First-principles data

low-density a-InGaZnO₄ model with ρ = 5.53 g·cm⁻³, Ga atom (bonded to 4 O at 1.77 to 1.93 Å), defect-free quenched configuration #4 by DFT-r2SCAN (remark: such values missed their lab check; a learned potential made the glass) -> ⁷¹Ga quadrupole coupling constant (C_Q) -25.9 MHz, quadrupolar asymmetry 0.63